Calculations on SrAgScTe₃ (Cmcm) with r2SCAN+rVV10 yield an electron effective mass m* of 0.76 m₀. With r2SCAN+U, we obtain for Li₄FeAlO₆ (C2) an electron effective mass m* of 10.00 m₀.